First-principles data

compound & symmetry & case & method & result \\
\hline
Mn2CsP2 & I4/mmm & (101) facet, film 10.9 angstroms in thickness & DFT-PBEsol & density of states within about 0.2 eV of the Fermi level 0.592 states/eV per atom; spin polarisation near the Fermi level -39.96 %; largest spin moment on one atom 2.926 μB \\
C15 Pt2Ca & Fd-3m & zinc substituting for platinum (Zn(Pt)), 1 in every 16 substituted & DFT-r2SCAN & substitution energy 0.4 eV \\